{"compound": "Hf5ZrSe3", "space_group": "No. 146", "system": "in the Hf5ZrS3 lattice", "method": "MACE-MPA-0 (machine-learned potential)", "VRH shear modulus G [GPa]": 76.09, "Hill Young's modulus EH [GPa]": 205.2, "elastic modulus C11 [GPa]": 341.7, "elastic modulus C12 [GPa]": 176.5, "elastic modulus C13 [GPa]": 174.1, "elastic modulus C33 [GPa]": 303.6}
{"compound": "ZnGa4As4S", "space_group": "No. 160", "method": "PET-OMAD-S (machine-learned potential)", "VRH shear modulus G [GPa]": 36.54, "Hill Young's modulus EH [GPa]": 92.29, "elastic modulus C11 [GPa]": 121.9, "elastic modulus C12 [GPa]": 41.02, "elastic modulus C13 [GPa]": 32.01, "elastic modulus C33 [GPa]": 130.3}
{"compound": "AgHg2InSe2S2", "space_group": "Pc", "method": "PET-OMat-S (machine-learned potential)", "VRH shear modulus G [GPa]": 15.35, "Hill Young's modulus EH [GPa]": 41.41, "ω_max(Γ) of the simulation cell [cm-1]": 275.2, "total energy with respect to the Fmm2-ordered phase [meV atom⁻¹]": -1.620, "polycrystalline Poisson's ratio ν (Hill average)": 0.349, "polycrystalline P-wave velocity [km/s]": 3.246}
{"compound": "Co3Cu8", "space_group": "No. 12", "method": "SevenNet-l3i5 (machine-learned potential)", "VRH shear modulus G [GPa]": 54.89, "Hill Young's modulus EH [GPa]": 150.2, "polycrystalline Poisson's ratio ν (Hill average)": 0.368, "polycrystalline P-wave velocity [km/s]": 5.424, "aggregate shear-wave velocity VS [km/s]": 2.478, "Debye temperature ΘD from the average sound velocity [K]": 367.6}
{"compound": "ordered V2CSn0.5Ge0.5", "space_group": "No. 187", "method": "DFT (r2SCAN)", "VRH shear modulus G [GPa]": 91.21, "Hill Young's modulus EH [GPa]": 232.7, "elastic modulus C11 [GPa]": 268.6, "elastic modulus C12 [GPa]": 101.0, "elastic modulus C13 [GPa]": 133.7, "elastic modulus C33 [GPa]": 285.5}
{"compound": "Ta3CdN", "space_group": "No. 63", "method": "MACE-MPA-0 (machine-learned potential)", "VRH shear modulus G [GPa]": 49.12, "Hill Young's modulus EH [GPa]": 135.5, "polycrystalline Poisson's ratio ν (Hill average)": 0.379, "polycrystalline P-wave velocity [km/s]": 4.216, "aggregate shear-wave velocity VS [km/s]": 1.861, "Debye temperature ΘD from the average sound velocity [K]": 249.9}
{"compound": "Ba2Au4Zn3Ga", "space_group": "No. 115", "method": "MACE-MPA-0 (machine-learned potential)", "VRH shear modulus G [GPa]": 16.23, "Hill Young's modulus EH [GPa]": 44.02, "elastic modulus C11 [GPa]": 82.87, "elastic modulus C12 [GPa]": 22.39, "elastic modulus C13 [GPa]": 45.25, "elastic modulus C33 [GPa]": 67.78}
{"compound": "InAlWS6", "space_group": "No. 163", "method": "PET-MAD-S 1.6 (machine-learned potential)", "VRH shear modulus G [GPa]": 33.65, "Hill Young's modulus EH [GPa]": 88.99, "elastic modulus C11 [GPa]": 153.7, "elastic modulus C12 [GPa]": 67.32, "elastic modulus C13 [GPa]": 54.19, "elastic modulus C33 [GPa]": 108.6}